First-principles data

## Cu (copper), under 12 GPa pressure
GGA-PBEsol results
electrical resistivity at 300 K: 1.4 micro-ohm cm
observed: Cu (fcc, Fm-3m) at ambient pressure: resistivity = 1.68 μΩ cm (273 K)

## LiAu5 [F-43m]
PET-OMat-S (machine-learned potential) results
E_form: -0.17 eV atom⁻¹